First-principles data

Compound  System  Method  Remark  Lowest Wiberg bond order from Ru to the ligand's O  Highest Wiberg bond order from Ru to the ligand's O  Wiberg bond order from Ru to oxo  Wiberg bond order from Ru to water
aqueous [RuO(HO<sub>2</sub>)<sub>2</sub>(O<sub>2</sub>)(H<sub>2</sub>O)] complex  trigonal bipyramidal, triplet, ligand bound by 3 O, protonated at O ×2; ligand, in any protonation state: peroxide  ωB97M-V/SMD//B3LYP-D4 with no outer waters  a ligand is largely a radical, so the oxidation state is only formal  0.47  0.73  1.64  0.26